First-principles data

formula; symmetry; system; theory; remark; result
HgGeTe; P3m1, No. 156; -; N12-SX; -; calculated band-gap energy 0.00 eV
Hg₃La₂Ca; P4/mmm, No. 123; -; DFT (PBEsol); without LO-TO splitting; ω_max(Γ) 156 cm-1
CuAgYSi₂; I4̄m2, No. 119; -; PET-OMAD-S (machine-learned potential); -; "Voigt–Reuss–Hill shear modulus 57.74 GPa; Young's modulus E in the Hill approximation 147.5 GPa; c11 176.3 GPa; c12 62.19 GPa; c13 82.06 GPa; c33 190.6 GPa"
Zr6PtSb2; P-62m; +1.2% biaxial strain in the (11-20) plane; r2SCAN+SOC; -; "mean density of states in a window of roughly ±0.2 eV centred on EF 0.657 states/eV per atom; strain energy Es 4.023 meV atom⁻¹; direction-averaged in-plane stress σip (positive for tension) 2.398 GPa"
AlScY₂O₆; R3̄, No. 148; -; r2SCAN+rVV10; -; me* 0.97 m0
Rh₃P₃I₅Cl; P31m, No. 157; -; HSE06+D3(BJ); -; mean atomic volume 23.5 Å^3/atom
VTa₄N₅; P6̄m2, No. 187; -; SevenNet-l3i5 (machine-learned potential); -; incompressibility 336 GPa
InAgAu₄; C2/m, No. 12; uniaxial strain ε = +0.8% along [001]; SCAN; -; mean density of states in a window of roughly ±0.2 eV centred on EF 0.303 states/eV per atom